In4S3 in Pnnm, orthorhombic, temperature: 300, bands: hse06, carriers: holes, doping: 19 / strained cells' levels (r²SCAN, without spin-orbit coupling) / deformation potential E_def of the valence band 2.7 eV
Mg2BaSb2 in P-3m1, trigonal / G0W0 from r²SCAN / one-shot GW gap E_g to which the spectrum is adjusted 1.72 eV / computed E_g (G0W0) 1.72 eV
InBiTeO6 in P-31c, trigonal / G0W0 from r²SCAN (with r²SCAN's spin-orbit coupling added) / minimum vertical band gap from one-shot GW with spin-orbit coupling 3.82 eV / computed E_g,dir − E_g (G0W0+SOC) 0.34 eV
HgCu2SiTeS3 in Cm, monoclinic / HSE / computed minimum direct energy gap 1.25 eV
monticellite (CaMgSiO4) in Pnma / HSE / computed minimum direct energy gap 6.55 eV
Sb8S3 in R-3m, rhombohedral / r²SCAN+rVV10 (remark: only rough, in a semimetal) / plasma frequency anisotropy ω_p,mid/ω_p,max along the principal axes 1
Mn3Li2P9O28 in P-1, triclinic / r²SCAN+U / ρ_calc 3.15 g/cm3 / energy above the lowest-energy combination of other phases 29 meV per atom
Pb3Ba in R-3m, rhombohedral / r²SCAN / net magnetic moment μ 0.00 μ_B/atom
barium tellurite in P21/m, monoclinic / r²SCAN+rVV10 / formation energy per atom -2.15 eV per atom
CuPdCa2 in P21/m, monoclinic / r²SCAN / modulus of rigidity 23 GPa / modulus of elasticity in tension 59 GPa
ZnLi2SiS4 in Pc, monoclinic / r²SCAN / bulk modulus K 47 GPa
ordered Mg0.5Hg0.5Te0.25Se0.75 in C2, monoclinic / HSEsol / net magnetic moment μ 0.00 μ_B/atom
NiUGe in Pnma, orthorhombic / r²SCAN / ρ_calc 11.41 g/cm3 / energy above the lowest-energy combination of other phases -61 meV per atom / cohesive energy 5.19 eV per atom / electronic density of states at the Fermi level N(E_F) 0.67 per eV per atom
ordered CuAlTe0.5S1.5 in C2, monoclinic / Boltzmann equation in r²SCAN / r2SCAN BTE coherent share of κ_lat at room temperature 2.06 % / lattice thermal conductivity anisotropy ratio κ_max/κ_min at room temperature (BTE, r2SCAN) 1.26 / κ_lat along the lowest-conductivity axis (T = 300 K, BTE, r²SCAN) 5.01 W/mK / mean relative phonon linewidth at room temperature (r2SCAN) 3.2 % / mean phonon thermal conductivity at room temperature calculated with the r2SCAN functional 5.75 W/mK
MgCaF4 (021) surface in Cmc21, orthorhombic / r²SCAN+rVV10 / γ_surf 0.79 J m⁻²
Al2MgSi2 in P-3m1, trigonal / r²SCAN, for the best-conducting or the mean polarisation (remark: above a zero of ε1 at 0.47 eV that is too damped to count) / energy of the lowest-lying plasmon mode for the most conducting or the mean polarization 15.52 eV